Formula	System	Theory	Remark	Result
breaking of the B-N bond in a cluster model of SiBN, B(OH)2-NHSiH3, on reaction with HF in the aqueous phase	3 added explicit waters, c(etchant) = 1 mol/L, along the associative path	PBE0-D3(BJ)/SMD//B3LYP-D4	this method missed its lab check; the change with temperature is unreliable	log10 k (Eyring, per bond, k in s⁻¹, 80 °C, 1 M etchant) 0.6
gaseous CCl2I2	name: dichlorodiiodomethane	ωB97M-V without VV10//ωB97X-D3(BJ)	not checked against measurements	static isotropic electronic polarizability α_iso 16.1 Å^3
an As dangling bond (backed by one Al, one Ga and one In) with added F near the interface of Al2O3 on As-terminated In0.5Ga0.5As(001)	0.8 Å into the In0.5Ga0.5As from interface 2, the lower As-terminated (001) face of In0.5Ga0.5As against Al2O3	HSE06 hybrid DFT	one site in one model; the site was built around H, so may be tight; a lower structure may be missing; the passivant doesn't stay bonded at the defect; the defect moves or rebonds away from this site; not checked against measurements	binding energy (positive if bound) relative to interstitial F 8.6 Å into the In0.5Ga0.5As (Fermi level at the CBM of In0.5Ga0.5As) 1.48 eV
amorphous InGaZnO4 generated with a cooling rate of 3 K/ps	Zn atom (bonded to 4 O; 3.82 Å from the defect) at an O vacancy holding two H (charge 0; as two H on metals; the missing O was bonded to 1 In, 1 Ga and 2 Zn; nearest metals Ga at 1.9 Å, Zn at 2.2 Å, In at 2.4 Å, Zn at 2.5 Å and Ga at 3.5 Å)	LAK on r²SCAN geometries	such values missed their lab check; a learned potential made the glass; the sign means little, as η is near 1	⁶⁷Zn quadrupolar coupling constant C_Q 32.4 MHz